{"formula": "Mg₃CdS₃Se", "sg": "No. 47", "xc": "GGA-PBEsol", "bulk modulus [GPa]": 76}
{"formula": "AgPbAsS3", "sg": "P21/c", "case": "(001) surface, 10.8 Å film", "xc": "TM", "electron affinity [eV]": 3.71}
{"formula": "WTiSiGe₃", "sg": "No. 5", "case": "neutral W vacancy defect, 36-atom cell, from the pure elements", "xc": "r²SCAN", "formation energy [eV]": 1.35}
{"formula": "TiMoC", "case": "(11-20) film, about 8 Å thick, with Zr for the outermost Ti", "xc": "GGA-PBEsol", "density of states within about 0.2 eV of the Fermi level [states/eV per atom]": 0.770}